DFT results

r2SCAN predicts that Cd4SnS3Te2(11-20) surface (R3m, No. 160) (4.1 Å film) has a mean nearest-neighbour distance of 2.538 Å, a film thickness (nucleus to nucleus) of 3.518 Å and a minimum interatomic distance of 2.423 Å.

PBEsol gives a (11-20)-oriented slab of SrCu (about 8 Å thick, with Ag for the outermost Cu) a mean nearest-neighbour distance of 2.806 Å, a thickness between the outermost atoms of 6.672 Å and a nearest-neighbour distance from a substitution site to the rest of the slab of 2.568 Å.

r2SCAN predicts that NiSi(010) surface (Pmmn, No. 59) (9.8 Å film) has a mean nearest-neighbour distance of 2.306 Å, a film thickness (nucleus to nucleus) of 8.185 Å and a minimum interatomic distance of 2.263 Å.

r2SCAN predicts that TiNb4Ge3(101) surface (I4/mcm, No. 140) (4.5 Å film) has a mean nearest-neighbour distance of 2.612 Å, a film thickness (nucleus to nucleus) of 3.062 Å and a minimum interatomic distance of 2.564 Å.

r2SCAN gives Zr3Ga5(110) surface (Cmcm, No. 63) (11.0 Å film) a mean nearest-neighbour distance of 2.657 Å, a film thickness (nucleus to nucleus) of 10.97 Å and a minimum interatomic distance of 2.534 Å.

r2SCAN predicts that Rb2AcOsO6(110) surface (Fm-3m, No. 225) (12.3 Å film) has a mean nearest-neighbour distance of 2.131 Å, a film thickness (nucleus to nucleus) of 11.48 Å and a minimum interatomic distance of 1.767 Å.

r²SCAN+rVV10 gives a two-dimensional structure of Pb5SnSe6 (Amm2, No. 38) (1 layer) a mean nearest-neighbour distance of 2.775 Å, a thickness between the outermost atoms of 2.833 Å, a unit cell dimension a of 4.350 Å and a cell parameter along the b axis of 13.04 Å.

r2SCAN gives Mo3CoNi2Si3(010) surface (Imm2, No. 44) (8.1 Å film) a mean nearest-neighbour distance of 2.345 Å, a film thickness (nucleus to nucleus) of 6.674 Å and a minimum interatomic distance of 2.249 Å.

r2SCAN predicts that Cd5ZnS2Se4(10-10) surface (P31m, No. 157) (18.9 Å film) has a mean nearest-neighbour distance of 2.496 Å, a film thickness (nucleus to nucleus) of 17.15 Å and a minimum interatomic distance of 2.430 Å.

r2SCAN gives Ag8Ge(100) surface (I4/mmm, No. 139) (17.2 Å film) a mean nearest-neighbour distance of 2.836 Å, a film thickness (nucleus to nucleus) of 15.76 Å and a minimum interatomic distance of 2.733 Å.

HSE06 gives InAl2N3(010) surface (Cc, No. 9) (4.9 Å film) a mean nearest-neighbour distance of 1.859 Å, a film thickness (nucleus to nucleus) of 3.122 Å and a minimum interatomic distance of 1.782 Å.

HSE06 gives Sr2SnS3(001) surface (C2/c, No. 15) (15.9 Å film) a mean nearest-neighbour distance of 2.730 Å, a film thickness (nucleus to nucleus) of 14.59 Å and a minimum interatomic distance of 2.573 Å.

r2SCAN predicts that the (110) surface of MoIr3Al2 (P4/mmm) (8.1 Å film) has a mean nearest-neighbour distance of 2.538 Å, a film thickness (nucleus to nucleus) of 6.526 Å and a minimum interatomic distance of 2.456 Å.

PBEsol gives the (11-20) surface of Pt3Ni5 (R3m) (6.6 Å film) a mean nearest-neighbour distance of 2.425 Å, a film thickness (nucleus to nucleus) of 5.383 Å and a minimum interatomic distance of 2.300 Å.

r2SCAN predicts that the (100) surface of Ca3RhCu (Pmmn) (12.6 Å film) has a mean nearest-neighbour distance of 2.706 Å, a film thickness (nucleus to nucleus) of 10.58 Å and a minimum interatomic distance of 2.424 Å.

r2SCAN gives La2Pt2In(100) surface (P4/mbm, No. 127) (3.9 Å film) a mean nearest-neighbour distance of 2.719 Å, a film thickness (nucleus to nucleus) of 3.424 Å and a minimum interatomic distance of 2.604 Å.